First-principles data

| crystal | space group | theory | cell volume per atom [A^3/atom] |
|---|---|---|---|
| ordered CaTe0.25S0.75 | R3m | r2SCAN+rVV10 | 33.5 |
| Hf4WN4 | I4/m | DFT (r2SCAN) | 12.3 |
| Ba2ZnP2 | Ibam | r2SCAN+rVV10 | 28.2 |
| Mn2AlB4 | Immm | DFT (r2SCAN) | 8.4 |